K3Nb4W18Bi4 (P4/mmm)
functional: r2SCAN+rVV10
theoretical density: 11.31 g cm⁻³
ΔE vs. competing phases: 155 meV/atom
E_coh: 6.58 eV atom⁻¹
DOS at the Fermi level: 0.75 per eV per atom

hexagonal NiIr₃ (P6₃/mmc), (0001)-oriented surface
functional: r2SCAN meta-GGA
WF: 5.39 eV

tetragonal Fe₄Pt₃Au (P4/mmm)
functional: r2SCAN meta-GGA
net spin moment: 1.74 μB/atom

tetragonal KLa₂AlSe₅ (I4/mcm)
functional: r2SCANh
calculated bandgap: 1.63 eV